{"formula": "CaF2", "sg": "Fm-3m", "case": "+4.5% shear strain between [001] and [110]", "xc": "DFT-r2SCAN", "E_strained − E_unstrained [meV/atom]": 3.008, "tangential stress [GPa]": 1.591}
{"formula": "boron nitride", "case": "2D sheet, +2% biaxial strain in its plane", "xc": "DFT-PBE", "E_strained − E_unstrained [meV/atom]": 22.86, "avg. in-plane σ2D (tension > 0) [N/m]": 6.444}
{"formula": "HfZr3O8", "sg": "I-42m", "case": "+1.6% biaxial strain in the (110) plane", "xc": "PET-OMAD-S (machine-learned potential)", "E_strained − E_unstrained [meV/atom]": 4.784, "average of the two in-plane principal stresses (tension taken as positive) [GPa]": 4.050}
{"formula": "elemental tin", "sg": "Fm-3m, no. 225", "case": "+2.4% uniaxial strain along [111]", "xc": "GFN1-xTB (tight binding)", "E_strained − E_unstrained [meV/atom]": 11.02, "uniaxial normal stress (compression negative) [GPa]": 7.001}